First-principles data

bare NiAl(110), ordered monolayer of the phosphonic acid C11H26NO3P (R-PO(OH)2 → RPO3H* + ½ H2, R = 11-aminoundecyl), 3.46 molecules per nm², 2 per cell | r2SCAN+rVV10 on rev-vdW-DF2 geometries (remark: not checked against measurements) | energy of reaction per attached molecule starting from the unfunctionalised substrate and the gas (negative if downhill) -3.20 eV | WF of the uncoated surface 4.87 eV
uncovered (110) surface of GeO2 with the rutile structure, ordered monolayer of the phosphonic acid C6H7O3P (R-PO(OH)2 → RPO3H* + H*, R = phenyl, H* on a surface anion), 2.8 × 10¹⁴ molecules/cm², 1 per cell | optB88-vdW on rev-vdW-DF2 geometries (remark: not checked against measurements; sensitive to the slab's thickness) | energy of reaction per attached molecule starting from the unfunctionalised substrate and the gas (negative if downhill) -3.48 eV
clean silver (111) surface, ordered monolayer of the sulfonic acid C6H6O3S (R-SO3H → RSO3* + ½ H2, R = phenyl), 3.47 × 10¹⁴ molecules/cm², 1 per cell | rev-vdW-DF2 (remark: not checked against measurements) | energy of reaction per attached molecule starting from the unfunctionalised substrate and the gas (negative if downhill) -1.02 eV | monolayer formation energy per unit area from the uncoated surface and the gas (negative if favourable) -3.5 eV/nm² | WF of the uncoated surface 4.76 eV
bare Ni(111), ordered monolayer of the phosphonic acid C18H39O3P (R-PO(OH)2 → RPO3H* + ½ H2, R = octadecyl), 3.85 molecules per nm², 1 per cell | BEEF-vdW on rev-vdW-DF2 geometries (remark: not checked against measurements) | energy of reaction per attached molecule starting from the unfunctionalised substrate and the gas (negative if downhill) -2.07 eV | WF of the uncoated surface 5.28 eV
uncoated GaN(10-10) substrate, ordered monolayer of the phosphonic acid C6H7O3P (R-PO(OH)2 → RPO3H* + H*, R = phenyl, H* on a surface anion), 3.04 × 10¹⁴ molecules/cm², 1 per cell | BEEF-vdW on rev-vdW-DF2 geometries (remark: not checked against measurements; protons moved, so the layer isn't quite the equation's product) | energy of reaction per attached molecule starting from the unfunctionalised substrate and the gas (negative if downhill) -5.05 eV